With DFT-r2SCAN, we obtain for KPdZrF₇ in Pnna, orthorhombic a rms displacement at 298 K (Zr, a) of 0.081 Å, a rms displacement at 298 K (Zr, b) of 0.094 Å, a rms displacement at 298 K (Zr, c) of 0.092 Å, a rms displacement at 298 K (F, a) of 0.121 Å, a rms displacement at 298 K (F, b) of 0.162 Å and a rms displacement at 298 K (F, c) of 0.131 Å.
Calculations on CrTiTaO₆ in P4₂nm, tetragonal with r²SCAN+U yield a rms displacement at 298 K (O, c) of 0.064 Å and a rms displacement at 298 K (O, perpendicular to c) of 0.072 Å.
Calculations on Ba₂Ni(OH)₆ in P2₁/c, monoclinic with r²SCAN+U yield a rms displacement at 298 K (Ba, a) of 0.110 Å, a rms displacement at 298 K (Ba, b) of 0.112 Å, a rms displacement at 298 K (Ba, c) of 0.106 Å, a rms displacement at 298 K (Ni, a) of 0.102 Å, a rms displacement at 298 K (Ni, b) of 0.103 Å and a rms displacement at 298 K (Ni, c) of 0.097 Å.
With r²SCAN+rVV10, we obtain for BaAsS₃ in P2₁/c, monoclinic a rms displacement at 298 K (S, a) of 0.134 Å, a rms displacement at 298 K (S, b) of 0.139 Å and a rms displacement at 298 K (S, c) of 0.123 Å.
With DFT-r2SCAN, we obtain for BaMg₃(CO₃)₄ in R32, rhombohedral a rms displacement at 298 K (O, c) of 0.115 Å and a rms displacement at 298 K (O, perpendicular to c) of 0.093 Å.
With DFT-r2SCAN, we obtain for ErAsTe in Pnma, orthorhombic a rms displacement at 298 K (Er, a) of 0.078 Å, a rms displacement at 298 K (Er, b) of 0.076 Å, a rms displacement at 298 K (Er, c) of 0.084 Å, a rms displacement at 298 K (As, a) of 0.087 Å, a rms displacement at 298 K (As, b) of 0.082 Å and a rms displacement at 298 K (As, c) of 0.079 Å.
With r²SCAN+rVV10, we obtain for FrRb₂Au₃Sb₂ in R3̄m, rhombohedral a rms displacement at 298 K (Sb, c) of 0.134 Å and a rms displacement at 298 K (Sb, perpendicular to c) of 0.155 Å.
With r²SCAN+rVV10, we obtain for Na4HgP2 in R-3m a rms displacement at 298 K (Na, c) of 0.174 Å, a rms displacement at 298 K (Na, perpendicular to c) of 0.143 Å, a rms displacement at 298 K (Hg, c) of 0.109 Å, a rms displacement at 298 K (Hg, perpendicular to c) of 0.143 Å, a rms displacement at 298 K (P, c) of 0.111 Å and a rms displacement at 298 K (P, perpendicular to c) of 0.126 Å.